DFT results

[rSCAN] BrI (Cmcm), -1% biaxial strain in the (001) plane (remark: doubtful): harmonic mean of the directional hole effective masses = 1.458 m_0
[AM05] tetragonal CaC2 (I4/mmm): harmonic mean of the directional hole effective masses = 2.403 m_0
[DFT-PBEsol] triclinic Sn2SSeTe2 (P1): harmonic mean of the directional hole effective masses = 0.207 m_0, energy per atom referenced to the C2-ordered phase with 100% unlike pairs = -1.574 meV/atom
[MS0] rhombohedral BiScMg2O6 (R3): harmonic mean of the directional hole effective masses = 2.429 m_0
[rev-vdW-DF2] hexagonal Bi2Ge3O9 (P63/m), -2.4% isotropic strain within the (11-20) plane: harmonic mean of the directional hole effective masses = 1.328 m_0, strain energy E_s = 7.286 meV/atom, average in-plane stress (tensile positive) = -3.075 GPa
[optB88-vdW] TlI-type SnS, -1% isotropic strain within the (010) plane (remark: doubtful: the gap is so narrow that the bands may be inverted): harmonic mean of the directional hole effective masses = 0.140 m_0 [expt.: unstrained SnS (orthorhombic, Pnma): hole mass 0.95 m_e (density-of-states)]
[r2SCAN+rVV10] monoclinic CBr4, P = 6 GPa: harmonic mean of the directional hole effective masses = 1.065 m_0
[DFT-HSE06] cubic Al6Ba4O12Te (I-43m), in the Sr4Al6O12Te lattice (remark: doubtful): harmonic mean of the directional hole effective masses = 2.189 m_0
[DFT-r2SCAN] Pb3GeTeSSe2 (C2/m) (remark: doubtful): harmonic mean of the directional hole effective masses = 0.135 m_0
[DFT-PBEsol] ZrGe2Si3N8 (Cc) (remark: doubtful): harmonic mean of the directional hole effective masses = 1.653 m_0
[rVV10] triclinic C16H12O2Se9 (P-1): harmonic mean of the directional hole effective masses = 1.806 m_0, Hill-averaged shear modulus G_H = 4.52 GPa, Young's modulus E in the Hill approximation = 12.12 GPa, Poisson's ratio (Voigt–Reuss–Hill average) = 0.341
[DFT-r2SCAN] RbSeO2F (P21/m), +1.6% biaxial strain in the (001) plane, other dimensions held (remark: doubtful): harmonic mean of the directional hole effective masses = 4.078 m_0
[TASK] urea (CH4N2O) (P-421m), P = 4 GPa: harmonic mean of the directional hole effective masses = 4.977 m_0
[DFT (LDA)] triclinic C10H8Br2F2N2Pt (P-1), P = 0.5 GPa (remark: doubtful): harmonic mean of the directional hole effective masses = 3.903 m_0
[TM] C2H4O2SSe (Pc), at 6 GPa: harmonic mean of the directional hole effective masses = 1.166 m_0
[DFT-r2SCAN] monoclinic Sr6TeS4Se (C2/m), P = 2 GPa: harmonic mean of the directional hole effective masses = 0.523 m_0